Simulation summary

Calculations on wurtzite CdSe [P63mc] with MACE-MPA-0 (machine-learned potential) yield a ΔEf of -0.64 eV/atom. In experiments on it, the formation enthalpy is -144.8 kJ/mol (hexagonal, 298 K).
Calculations on Pb1 Te1 [P-6m2] with DFT (PBEsol) yield a ΔEf of -0.25 eV/atom. When Pb1 Te1 (B1, Fm-3m) is measured, the formation enthalpy is -73.2 kJ/mol (298 K).
With DFT (PBEsol), we obtain for Fe1 Se2 [Pa-3] a ΔEf of -0.45 eV/atom. In the lab, Fe1 Se2 (Pnnm) shows a formation enthalpy of -108.7 kJ/mol (298 K).
With MACE-MPA-0 (machine-learned potential), we obtain for Ti2RuAl5 [P4/mmm] a ΔEf of -0.38 eV/atom.
With DFT (PBEsol), we obtain for AlCu [P-6m2] a ΔEf of -0.13 eV/atom. Measurements on AlCu (C2/m) find a formation enthalpy of -9.8 kcal/mol (298 K).
Calculations on C2 Hf1 Ti1 W1 [R3m] with MACE-MPA-0 (machine-learned potential) yield a ΔEf of -0.58 eV/atom.
With DFT (r2SCAN), we obtain for C4 Mo1 Ta1 W2 [Pmm2] a ΔEf of -0.25 eV/atom.
With DFT (r2SCAN), we obtain for B1 P1 Se4 [I-4] (remark: doubtful: it includes the strain energy of another functional's geometry) a ΔEf of -0.13 eV/atom.
With PBEsol+D3(BJ), we obtain for Hg1 I4 Na2 [P-42m] (remark: doubtful: it includes the strain energy of another functional's geometry) a ΔEf of -1.09 eV/atom.
Calculations on Ca1 Zn5 [P6/mmm] with PET-OMat-S (machine-learned potential) yield a ΔEf of -0.22 eV/atom. Measurements on it find a formation enthalpy of -138.1 kJ/mol (ξ).
With optB88-vdW, we obtain for W3Re2 [R-3m] (remark: doubtful: it includes the strain energy of another functional's geometry) a ΔEf of 0.09 eV/atom.
With MACE-MPA-0 (machine-learned potential), we obtain for Ag3 Ti1 [P4/mmm] a ΔEf of 0.03 eV/atom.